First-principles data

r2SCAN predicts that a Zn atom (bonded to 3 O; to 4 O without the defect; 2.74 Å from the defect) at interstitial H (charge -1; as a hydroxyl; nearest metals Ga at 2.4 Å, Ga at 2.5 Å, Zn at 2.5 Å, Zn at 2.7 Å and In at 2.9 Å) in a-InGaZnO4 at a low density of 5.53 g/cm³ (remark: not checked against measurements; a learned potential made the glass; metals trap two of the electrons, and in HSE06 such forms are almost never as stable as charge +1; includes a lasting rearrangement of the glass; without the cell's charged background, about 0.2 eV higher per unit of positive charge; with the core hole its sign may differ) has an initial-state Zn 1s binding-energy shift (relative to its element's mean in the defect-free film) of 0.54 eV and an initial-state Zn 1s binding-energy shift (relative to the same atom without the defect) of 1.11 eV.